First-principles data

VTiAs₂ in Pmc2₁ by PBEsol+SOC => DOS within ~0.2 eV of E_F 0.882 states/eV per atom
NiRh7Pd2 in C2, +1.6% biaxial strain in the (001) plane by DFT-HSE06 => DOS within ~0.2 eV of E_F 0.540 states/eV per atom, spin polarization near the Fermi level -54.11 %, largest local spin magnetic moment μ_spin 1.474 μ_B
IrCoCu2Al6 in P3m1, +2.25% shear strain between [0001] and [1-100] by DFT-PBEsol => DOS within ~0.2 eV of E_F 0.264 states/eV per atom, E_strain 1.945 meV per atom, shear stress τ 1.871 GPa
A15 Cr₃Rh, [110]–[001] shear strain: +4.5% by DFT-PBEsol => DOS within ~0.2 eV of E_F 1.598 states/eV per atom, E_strain 6.160 meV per atom, shear stress τ 3.547 GPa
TiNb₂In in P4₂/mmc by DFT (LDA) => DOS within ~0.2 eV of E_F 1.452 states/eV per atom
AgAlOSe in P4/nmm by OFR2 => DOS within ~0.2 eV of E_F 0.161 states/eV per atom
Au₂AgSn₄ in R3̄m by DFT-PBEsol => DOS within ~0.2 eV of E_F 0.399 states/eV per atom, G_H 16.10 GPa, aggregate Young's modulus Y (VRH) 45.26 GPa, second-order elastic constant C11 98.83 GPa, second-order elastic constant C12 76.92 GPa, second-order elastic constant C13 62.47 GPa
HfTaSe4 in P-3m1 by MS-PBEl => DOS within ~0.2 eV of E_F 0.392 states/eV per atom
La₂Pt₂Pd₄B in I4/mmm, biaxial ε_∥ = +1%, (001) plane by DFT-r2SCAN => DOS within ~0.2 eV of E_F 0.451 states/eV per atom, E_strain 2.133 meV per atom, avg. in-plane stress (+ = tension) 1.567 GPa
Cu₇Al in I4/mmm by DFT-PBEsol => DOS within ~0.2 eV of E_F 0.291 states/eV per atom
PdCu2Li2 in R-3m by GAM => DOS within ~0.2 eV of E_F 0.272 states/eV per atom
Ca₂HfBiO₆ in R3, [11̄00] axis strained by +3%, remaining dimensions unchanged by DFT-r2SCAN => DOS within ~0.2 eV of E_F 0.373 states/eV per atom, E_strain 8.809 meV per atom, uniaxial tensile stress (negative in compression) 6.928 GPa
WP₄ in C2/c by DFT (LDA) => DOS within ~0.2 eV of E_F 0.114 states/eV per atom
Cr₃Fe₅ in Cmmm, biaxial ε_∥ = -1%, (001) plane by mBEEF (remark: doubtful) => DOS within ~0.2 eV of E_F 0.818 states/eV per atom, spin polarization near the Fermi level -36.04 %, largest local spin magnetic moment μ_spin 2.272 μ_B
Rb₂NbBr₂I₄ in C2/m by vdW-DF-cx => DOS within ~0.2 eV of E_F 0.983 states/eV per atom
ZrRuMnAl in F4̄3m by r2SCAN+SOC => DOS within ~0.2 eV of E_F 0.738 states/eV per atom, largest local spin magnetic moment μ_spin 3.570 μ_B, maximum absolute local orbital moment 0.014 μ_B
Hf₃Fe₂Cu in P4/mmm by PBEsol+SOC => DOS within ~0.2 eV of E_F 0.604 states/eV per atom
Ni3In in Pm-3m, +1.8% shear strain between [110] and [001] by DFT (LDA) => DOS within ~0.2 eV of E_F 1.076 states/eV per atom, average v_F 2.283 10⁵ m/s, spin polarization near the Fermi level -41.48 %, largest local spin magnetic moment μ_spin 0.208 μ_B, E_strain 1.376 meV per atom, shear stress τ 1.999 GPa
Co₃Rh₃Pt₂ in Pmm2, cell parameters taken from Fe₃Co₃Pt₂ by SOGGA => DOS within ~0.2 eV of E_F 1.204 states/eV per atom, spin polarization near the Fermi level -6.00 %, largest local spin magnetic moment μ_spin 1.825 μ_B
PdZnO2 in R-3m, +1.8% shear strain between [1-100] and [0001] by DFT-PBEsol => DOS within ~0.2 eV of E_F 0.671 states/eV per atom, average v_F 3.782 10⁵ m/s, E_strain 0.547 meV per atom, shear stress τ 0.862 GPa
V₃GeC in Cmcm by vdW-DF-C09 => DOS within ~0.2 eV of E_F 0.627 states/eV per atom
HfZrTi₂N₄ in R3m by DFT-PBEsol => DOS within ~0.2 eV of E_F 0.337 states/eV per atom
Ga₄NP₂Sb in P3m1 by AM05 => DOS within ~0.2 eV of E_F 0.119 states/eV per atom
Co₅AlCu in I4mm by DFT-r2SCAN => DOS within ~0.2 eV of E_F 0.613 states/eV per atom, spin polarization near the Fermi level -51.56 %, largest local spin magnetic moment μ_spin 1.904 μ_B